Simulation summary

We ran HISS on Ca3Zn2Ga (P4/mmm) (-0.5% biaxial strain in the (100) plane) and found that its volume is 25 Å³/atom.

We ran LDA on MAX-phase Ta2GaC (+2.4% biaxial strain in the (0001) plane) and found that its volume is 14 Å³/atom.

When NaSrInF6 (P312) is calculated with optB88-vdW, the computed smallest direct gap is 5.349 eV.

We ran HSE03 on ZrPt3S8 (P-3m1) and found that its computed smallest direct gap is 1.444 eV.

When rhombohedral CoNiGe2Si2 (R-3m) is calculated with RPA@r2SCAN, the formation energy is -0.2 eV/atom.

We ran Stillinger-Weber (force field) on Hg2Cd3S5 (R3m) and found that its volume is 25 Å³/atom.

We ran r²SCAN on hexagonal YSi2 (remark: without LO-TO splitting) and found that its highest zone-center phonon is 409 cm-1.

When rhombohedral Al4P3As (R3m) (-1.5% biaxial strain in the (0001) plane) is calculated with r²SCAN, the energy relative to the unstrained cell is 5.981 meV/atom and the mean in-plane stress, positive in tension is -3.081 GPa.

When tetragonal AgCuCdSiSe4 (I-4) is calculated with HSE06, the computed band gap is 1.4 eV.

When tetragonal Y2NBi (P4/nmm) (-1% biaxial strain in the (110) plane) is calculated with r²SCAN, the volume is 23 Å³/atom.

We ran r2SCAN+D3(BJ) on monoclinic VMoS4 (Pm) and found that its volume is 17 Å³/atom.

We ran GGA-PBEsol on SrMgInZn (R3m) (on the lattice of SrMgAgZn) and found that its density of states within about 0.2 eV of the Fermi level is 0.619 states/eV per atom, its mean Fermi velocity is 4.818 10⁵ m/s, its Drude plasma energy (mean over directions) is 4.408 eV, its Drude plasma energy (in the basal plane) is 4.689 eV, its Drude plasma energy (along c) is 3.783 eV and its resistivity times mean free path, ρλ (mean over directions) is 14.97 10⁻¹⁶ Ω m².

We ran GGA-PBEsol on cubic Cs2CuInCl6 (Fm-3m) and found that its lowest optical phonon at the zone centre (negative if imaginary) is 52.99 cm⁻¹.

We ran GGA-PBEsol on tetragonal La3RuZn2 (P4/mmm) and found that its volume is 24 Å³/atom.

When LaY3Co4 (Imm2) is calculated with GGA-PBEsol, the magnetic moment is 0.3 μB/atom.

We ran r²SCAN on rhombohedral Pd3Si2 (R-3m) (+1.2% biaxial strain in the (0001) plane) and found that its computed band gap is 0.0 eV.

When MgHf2Ti (P4/mmm) is calculated with r²SCAN, the density of states within about 0.2 eV of the Fermi level is 0.868 states/eV per atom and the mean Fermi velocity is 2.667 10⁵ m/s.

When InGaB3P5 (Cm) is calculated with r²SCAN, the hole mass (harmonic mean over directions) is 0.330 m_e.

We ran HSE06 on tetragonal BaZn2InSn (I-4m2) (remark: without LO-TO splitting) and found that its highest zone-center phonon is 189 cm-1.

We ran r²SCAN on BaSrNi2Si2 (Imma) and found that its formation energy is -0.5 eV/atom.

We ran r²SCAN on tetragonal CuCd2GaS4 (I-4) and found that its computed smallest direct gap is 0.970 eV.

We ran r²SCAN on trigonal Al2WO6 (P-31m) (-3.6% biaxial strain in the (0001) plane) and found that its energy relative to the unstrained cell is 40.55 meV/atom and its mean in-plane stress, positive in tension is -20.25 GPa.

When trigonal Ag2ZrF6 (P-31m) is calculated with SevenNet-l3i5 (machine-learned potential) (remark: doubtful: the cell is unstable against strain in DFT), the shear modulus (Hill average) is 6.21 GPa, the Young's modulus (Hill average) is 17.82 GPa, the elastic constant C11 is 51.34 GPa, the elastic constant C12 is 39.00 GPa, the elastic constant C13 is 44.63 GPa and the elastic constant C33 is 63.96 GPa.

When tetragonal Nb2Pd (P4/nmm) is calculated with r2SCAN+D3(BJ)-ATM+SOC, the formation energy is -0.2 eV/atom.